Computed values

LDA gives a (11-20)-oriented surface of Na2ScO6I [R-3, No. 148] (film 8.2 angstroms in thickness) a valence band maximum below the vacuum level of 6.6 eV. HSE06 gives Cu substituting for Ta in Ta [Im-3m] (1 in 32) (remark: doubtful: it includes the strain energy of another functional's geometry) a ΔE_sub of 0.8 eV. SCAN+rVV10 gives a (010)-oriented surface of Mg2HgS3 [Fdd2, No. 43] (film 6.1 angstroms in thickness) a valence band maximum below the vacuum level of 6.3 eV. N12-SX predicts that Pb4S3Se [P21/m, No. 11] has a calculated Eg (direct) of 1.012 eV. r2SCAN+D3(BJ) gives ZnSbI [P21/m, No. 11] a threshold energy for strong absorption (10 per micrometer) of 2.172 eV, a reflectance at 589 nm of 29.73 %, a refractive index at 589 nm of 3.347, an imaginary refractive index (589 nm) of 0.396, a refractive index at 193 nm of 1.230 and an imaginary refractive index (193 nm) of 1.600. r²SCAN predicts that a (001)-oriented surface of HfTiN [C2/m, No. 12] (film 4.8 angstroms in thickness) has a work function φ of 3.9 eV. LDA gives a (010)-oriented surface of In2GaP2As [Cm, No. 8] (film 6.1 angstroms in thickness) (remark: doubtful: it includes the strain energy of another functional's geometry) a γ_surf of 0.8 J/m^2. HSE06 gives Sr4BiSbBr2 [P21/m] an enthalpy of formation of -1.6 eV/atom.